First-principles data

r²SCAN gives the (11-20) surface of PtAuAg2 (P-6m2) (7.0 Å film) a vacuum work function of 4.50 eV.
r²SCAN gives Sr$_{2}$Pt$_{3}$AuSi$_{4}$ (P$\bar{4}$m2) a DOS near E$_{F}$ (about ±0.4 eV) of 0.401 states/eV per atom.
DFT-LDA gives P substituting for Se in CoSeBr (P-1) (1 in 12) a computed largest energy gap near the Fermi level of 0.254 eV and a computed ε(lowest unoccupied) − ε(highest occupied) of 0.254 eV.
r²SCAN predicts that Mn$_{5}$Co$_{6}$Si (Immm) has a net magnetic moment μ of 1.75 μB/atom.
r²SCAN predicts that germanium on the indium site in Sc$_{3}$InGaN$_{5}$ (Imm2) (on 1 of 5 sublattice sites) has a unit-cell edge length a of 3.157 angstrom, a b lattice parameter of 4.516 angstrom, a unit-cell edge length c of 15.71 angstrom, a mean distance between the dopant and its 6 nearest neighbours of 2.125 angstrom and a volumetric strain based on volume per atom of -0.701 %.
r²SCAN predicts that neutral interstitial nitrogen in Ti$_{2}$V$_{2}$C$_{3}$N (R$\bar{3}$m) (32-atom host supercell) has a largest displacement of a host atom of 0.270 angstrom.
DFT-LDA gives Cu$_{8}$As (I4/mmm) a DOS near E$_{F}$ (about ±0.2 eV) of 0.312 states/eV per atom.
GGA-PBEsol predicts that gallium on the germanium site (next to 2 C and 2 Ge) in Ge$_{4}$SiC (I$\bar{4}$m2) (on 1 of 20 sublattice sites) has a DOS near E$_{F}$ (about ±0.4 eV) of 0.149 states/eV per atom.
HSE gives vanadium on the gold site in A15 Ta$_{3}$Au (Pm$\bar{3}$n) (with 6.25% vanadium) a DOS near E$_{F}$ (about ±0.4 eV) of 0.785 states/eV per atom.
OFR2 gives a neutral N vacancy (site 1 of 7) in Sc3InAl3N7 (Cm) (42-atom cell, from the pure elements) (remark: doubtful: it includes the strain energy of another functional's geometry) a ΔE$_{f}$ of 3.70 eV.
WC gives a neutral In-on-Pd antisite in Zr2Pd2Ag2InAl (P-4m2) (32-atom cell, from the pure elements) (remark: doubtful: it includes the strain energy of another functional's geometry) a ΔE$_{f}$ of 1.58 eV.
WC gives the (111) surface of MnIr3 (Pm-3m) (8.7 Å film) a DOS near E$_{F}$ (about ±0.2 eV) of 1.212 states/eV per atom, a spin polarisation of the electronic states near the Fermi level of 13.31 % and a maximum local spin moment of 3.369 μ_B.